* trigonal PbCdAl2Hf9N6 in P3m1: PBEsol crystal density 12.07 g/cm^3, E_hull (compound itself excluded from the hull) 25 meV atom⁻¹, electronic DOS g(EF) 0.33 per eV per atom
* γ-TiCu in P4/nmm, (001) surface, slab: large: r2SCAN Ead of F using r²SCAN -1.38 eV
* triclinic (C16H17ONTe)(C16H17O2N) in P1, (10-1) surface plane: r²SCAN+D4 surface energy σ 0.10 J m-2
* (021) orthorhombic NaSr3SiS3 surface in Pban: r2SCAN surface energy σ 0.49 J m-2
* PdAu3Re4N8 in P63/mmc: PBEsol bulk modulus B 285 GPa
* tetragonal Ac2NTe in P4/nmm: PBEsol bulk modulus B 59 GPa
* (114) tetragonal Mg2SnSiAs4 surface in I-4: r²SCAN+rVV10 surface energy σ 0.84 J m-2
* monoclinic CuAlF4 in P2_1/c: HSE06 theoretical smallest direct gap 3.93 eV, crystal density 3.42 g/cm^3, E_hull (compound itself excluded from the hull) 82 meV atom⁻¹
* Mn3Fe8Si5 in Pm-3m, (100) surface: r2SCAN surface energy σ 2.24 J m-2
* GaGeSb in P-3m1: r²SCAN+rVV10 rigidity modulus 36 GPa, Young's modulus E 90 GPa
* apatite-type Dy5Si3O12N: PBEsol crystal density 7.11 g/cm^3, E_hull (compound itself excluded from the hull) 77 meV atom⁻¹
* orthorhombic Ti5Nb3N10 in Amm2: r2SCAN V/N 10.6 A^3/atom